Compound	Space group	System	Functional	Change in total magnetic moment of the cell on adding one H atom [Bohr magnetons]
Al₄Si	I4/m, No. 87	Hᵢ	DFT-r2SCAN	0.00